DFT results

We ran PBEsol+D3(BJ) on Na2H2Te (C2/c) and found that its directionally averaged hole effective mass (harmonic mean) is 1.365 m0.

When SOI2 (P21/m) is calculated with r2SCAN+D3(BJ) (remark: doubtful), the directionally averaged hole effective mass (harmonic mean) is 1.428 m0.

We ran r2SCAN+D3(BJ) on cyclohexaselenium (Se) (pressure: 3 GPa) (remark: doubtful) and found that its directionally averaged hole effective mass (harmonic mean) is 0.822 m0. In the lab, Se (trigonal, P3121) at ambient pressure shows a hole mass of 1.4 m_e (density-of-states).

When C7H4F2Se (P21/m) (pressure: 1 GPa) is calculated with mBJ, the directionally averaged hole effective mass (harmonic mean) is 0.812 m0.

We ran SCAN+rVV10 on Cs2PdHg2Cl8 (C2/m) (at the lattice parameters of Rb2PdHg2Cl8) (remark: doubtful) and found that its directionally averaged hole effective mass (harmonic mean) is 6.678 m0.

We ran r2SCAN meta-GGA on ordered Hg0.4Zn0.6S0.2Se0.8 (R3m) and found that its directionally averaged hole effective mass (harmonic mean) is 0.165 m0.

We ran PBEsol+D3 on As4Se2S3 (C2/c) (under uniaxial strain of -3.6% in the [100] direction) and found that its directionally averaged hole effective mass (harmonic mean) is 0.354 m0.

We ran DFT (PBEsol) on Mg6TiS8 (Fm-3m) and found that its directionally averaged hole effective mass (harmonic mean) is 0.616 m0, its median photon energy of the optical transitions is 5.642 eV, its GH is 44.15 GPa, its E_Hill is 109.1 GPa and its C11 is 131.7 GPa.

When MgCd6Se5Te2 (R3m) is calculated with r2SCAN meta-GGA, the directionally averaged hole effective mass (harmonic mean) is 0.334 m0.

We ran EV93 on Ga2S2Te (I41md) ((110) in-plane biaxial strain of -2%) (remark: doubtful) and found that its directionally averaged hole effective mass (harmonic mean) is 0.703 m0.

We ran DFT (PBEsol) on ordered Cd0.2Mg0.8Se0.3S0.1Te0.6 (Pm) and found that its directionally averaged hole effective mass (harmonic mean) is 0.339 m0.

When delafossite CuGaO2 (R-3m) (under uniaxial strain of -0.75% in the [11-20] direction) is calculated with HSE06 hybrid DFT (remark: doubtful), the directionally averaged hole effective mass (harmonic mean) is 2.208 m0.

We ran DFT-LDA on MgCu2SiS4 (Pmn21) (-0.75% biaxial strain in the (100) plane) and found that its directionally averaged hole effective mass (harmonic mean) is 0.805 m0.

We ran mBEEF on LuAgS2 (I41md) (pressure: 3 GPa) and found that its directionally averaged hole effective mass (harmonic mean) is 0.538 m0.

When ordered ZnS0.5Se0.25Te0.25 (Pm) is calculated with DFT (PBEsol), the directionally averaged hole effective mass (harmonic mean) is 0.276 m0.

We ran LMBJ on ordered Mg0.5Zn0.25Hg0.25S0.25Se0.75 (Pm) (pressure: 2 GPa) and found that its directionally averaged hole effective mass (harmonic mean) is 0.492 m0.